Calculated properties

Q: What does r2SCAN give for the phosphorus-fluorine pair (P_Si–F_O) in α-quartz SiO2 (P3221) (in the q = -2 charge state) (remark: such values missed their lab check)?
A: The initial-state O 1s core-level binding-energy shift relative to the perfect crystal (single atom 2.4 Å from the defect center, lower value of the 2 inequivalent sites at that distance) is -3.04 eV, the initial-state chemical shift of the oxygen 1s binding energy, referenced to the perfect lattice, for the atom with the higher value of 2 distinct kinds lying 2.4 Å from the centre of the defect is -1.40 eV, the initial-state O 1s core-level binding energy shift relative to the pristine crystal for an atom 2.6 Å from the defect center is -1.43 eV, the initial-state O 1s core-level binding energy shift relative to the pristine crystal for an atom 3.5 Å from the defect center is -1.40 eV, the initial-state O 1s core-level binding energy shift relative to the pristine crystal for an atom 3.6 Å from the defect center is -2.04 eV and the initial-state O 1s core-level binding-energy shift relative to the perfect crystal (single atom 3.7 Å from the defect center, lower value of the 2 inequivalent sites at that distance) is -2.39 eV.